First-principles data

| crystal | system | functional | remark | result |
|---|---|---|---|---|
| amorphous Si2N2O with 1.7 NH2, 3.4 OH and 3.4 NH per nm² | HfCl4 adsorbed, 1.18 nm² cell, gas at 10 Pa | transition-state theory on rev-vdW-DF2//r²SCAN+rVV10 | not checked against measurements; includes a surface proton's move; one patch of a glass that a learned potential made; the slab has a lower form | log10 of the equilibrium fractional coverage by the intact molecule, ignoring reactions (250 °C) 0.0 |
| amorphous TiO₂ surface bearing 4.1 OH groups per nm² | bis(2,4-dimethylpentadienyl)ruthenium adsorbed, A = 1.46 nm², P = 10 Pa | transition-state theory on rev-vdW-DF2//r²SCAN+rVV10 | not checked against measurements; one patch of a glass that a learned potential made | log10 of the equilibrium fractional coverage by the intact molecule, ignoring reactions (250 °C) -4.2 |
| clean Mo(110) surface | bis(ethylbenzene)molybdenum adsorbed on a full inhibitor layer of 3-hexyne (bound by hexyne → C6H9* + ½ H2; 3.3 per nm²), A = 1.54 nm², P = 10 Pa | transition-state theory on r²SCAN+rVV10 | not checked against measurements; a structure isn't fully relaxed; with estimated vibrations | log10 of the equilibrium fractional coverage by the intact molecule, ignoring reactions (250 °C) -7.3 |
| amorphous SiO2 with 4.1 OH per nm² | MoCl5 adsorbed on a full inhibitor layer of trimethoxy(propyl)silane (bound by Si(nPr)(OMe)3 + H* → SiC5H13O2* + CH4O; 2.8 per nm²), less one molecule per cell,, 1.45 nm² cell, gas at 10 Pa | transition-state theory on rev-vdW-DF2//r²SCAN+rVV10 | not checked against measurements; one patch of a glass that a learned potential made; the slab has a lower form; with estimated vibrations | log10 of the equilibrium fractional coverage by the intact molecule, ignoring reactions (400 °C) -6.9 |
| clean Cu(111) surface | trimethoxy(propyl)silane adsorbed, A = 1.48 nm², P = 10 Pa | transition-state theory on optB88-vdW//r²SCAN+rVV10 | not checked against measurements | log10 of the equilibrium fractional coverage by the intact molecule, ignoring reactions (250 °C) -4.7 |
| bare W(110) | HfCl4 adsorbed on a full inhibitor layer of 3-hexyne (bound by hexyne → C6H9* + ½ H2; 3.4 per nm²), less one molecule per cell,, 1.48 nm² cell, gas at 10 Pa | transition-state theory on optB88-vdW//r²SCAN+rVV10 | not checked against measurements; with estimated vibrations | log10 of the equilibrium fractional coverage by the intact molecule, ignoring reactions (250 °C) -6.4 |
| a-Si₃N₄ with an areal density of 4.3 per nm² for NH₂ and 4.3 per nm² for NH | HfCl4 adsorbed on a full inhibitor layer of 1,2,4-triazole (bound by triazole + NH2* → C2H2N3* + NH3; 3.4 per nm²), A = 1.16 nm², P = 10 Pa | transition-state theory on rev-vdW-DF2//r²SCAN+rVV10 | not checked against measurements; one patch of a glass that a learned potential made; the slab has a lower form; with estimated vibrations | log10 of the equilibrium fractional coverage by the intact molecule, ignoring reactions (250 °C) -1.1 |
| buckled-dimer p(2×2) phase of the clean Si₀.₅Ge₀.₅ (100) face | PCl3 adsorbed, A = 1.22 nm², P = 10 Pa | transition-state theory on HSE06-D3(BJ)//r²SCAN+rVV10 | not checked against measurements; one random arrangement of the alloy | log10 of the equilibrium fractional coverage by the intact molecule, ignoring reactions (250 °C) -1.5 |
| clean Ru(0001) surface | RuO4 adsorbed on a full inhibitor layer of butylamine (bound by BuNH2 → C4H10N* + ½ H2; 2.5 per nm²), A = 1.57 nm², P = 10 Pa | transition-state theory on r²SCAN+rVV10 | not checked against measurements; with estimated vibrations | log10 of the equilibrium fractional coverage by the intact molecule, ignoring reactions (250 °C) 0.0 |
| bare TiN(100) | Mo(C6H6)2 adsorbed on a full inhibitor layer of butanethiol (bound by BuSH → C4H9S* + ½ H2; 5.6 per nm²), 1.78 nm² cell, gas at 10 Pa | transition-state theory on rev-vdW-DF2//r²SCAN+rVV10 | not checked against measurements; a structure isn't fully relaxed; its electronic state is in doubt; the reference layer relaxed to a lower form; with estimated vibrations | log10 of the equilibrium fractional coverage by the intact molecule, ignoring reactions (250 °C) -10.4 |
| native copper oxide modeled as Cu₂O(100) with 5.6 bridging OH nm⁻² | (2,4-dimethylpentadienyl)(ethylcyclopentadienyl)ruthenium adsorbed, A = 1.43 nm², P = 10 Pa | transition-state theory on r²SCAN+rVV10 | not checked against measurements; crowded by its periodic images | log10 of the equilibrium fractional coverage by the intact molecule, ignoring reactions (250 °C) -3.3 |
| amorphous HfO2 with 6.7 F per nm² | aniline adsorbed, 1.19 nm² cell, gas at 10 Pa | transition-state theory on optB88-vdW//r²SCAN+rVV10 | not checked against measurements; includes a rearrangement of the surface; one patch of a glass that a learned potential made; the slab has a lower form | log10 of the equilibrium fractional coverage by the intact molecule, ignoring reactions (250 °C) -0.3 |
| amorphous Ta2O5 with 4.7 OH per nm² | acetylacetone (enol) adsorbed, 1.27 nm² cell, gas at 10 Pa | transition-state theory on HSE06-D3(BJ)//r²SCAN+rVV10 | not checked against measurements; one patch of a glass that a learned potential made; the slab has a lower form | log10 of the equilibrium fractional coverage by the intact molecule, ignoring reactions (250 °C) -1.5 |
| bare Pt(111) | MoCl5 adsorbed on a full inhibitor layer of (dimethylamino)trimethylsilane (bound by SiMe3(NMe2) → SiC5H14N* + ½ H2; 1.8 per nm²), 1.67 nm² cell, gas at 10 Pa | transition-state theory on optB88-vdW//r²SCAN+rVV10 | not checked against measurements; its electronic state is in doubt; the inhibitors move aside, over an unknown barrier; with estimated vibrations | log10 of the equilibrium fractional coverage by the intact molecule, ignoring reactions (400 °C) -2.5 |
| clean Co(0001) surface | MoCl5 adsorbed on a full inhibitor layer of (dimethylamino)trimethylsilane (bound by SiMe3(NMe2) → SiC5H14N* + ½ H2; 2.0 per nm²), A = 1.47 nm², P = 10 Pa | transition-state theory on optB88-vdW//r²SCAN+rVV10 | not checked against measurements; the inhibitors move aside, over an unknown barrier; with estimated vibrations | log10 of the equilibrium fractional coverage by the intact molecule, ignoring reactions (400 °C) 0.0 |
| 4H-SiC(0001), with one H on each top Si atom | MoOCl4 adsorbed, 0.98 nm² cell, gas at 10 Pa | transition-state theory on HSE06-D3(BJ)//r²SCAN+rVV10 | not checked against measurements; an electron probably moves on adsorption; on the hexagonally stacked one of this polytype's two terraces | log10 of the equilibrium fractional coverage by the intact molecule, ignoring reactions (250 °C) -7.2 |
| amorphous Al2O3 with 7.2 OH per nm² | Mo(C6H6)2 adsorbed on a full inhibitor layer of aniline (bound by aniline + OH* → C6H6N* + H2O; 4.5 per nm²), less one molecule per cell,, 1.11 nm² cell, gas at 10 Pa | transition-state theory on r²SCAN+rVV10 | not checked against measurements; a structure isn't fully relaxed; one patch of a glass that a learned potential made; the slab has a lower form; with estimated vibrations | log10 of the equilibrium fractional coverage by the intact molecule, ignoring reactions (250 °C) -6.9 |
| amorphous MoO₃ surface bearing 4.1 OH groups per square nanometer, a model of the native oxide on Mo metal | HfCl4 adsorbed on a full inhibitor layer of acetic acid (bound by AcOH + OH* → C2H3O2* + H2O; 4.1 per nm²), A = 1.46 nm², P = 10 Pa | transition-state theory on rev-vdW-DF2//r²SCAN+rVV10 | not checked against measurements; a structure isn't fully relaxed; one patch of a glass that a learned potential made; the reference layer relaxed to a lower form; with estimated vibrations | log10 of the equilibrium fractional coverage by the intact molecule, ignoring reactions (250 °C) -3.9 |